First-principles data

Crystal; Method; Remark; Δ_rE for separately adsorbed species [eV]
surface reaction CH3CH(ads) → CH2CH(ads) + H(ads) on ScSi(010) with mixed Sc/Si termination (c < a < b); optB88-vdW//rev-vdW-DF2; not checked against measurements; -0.47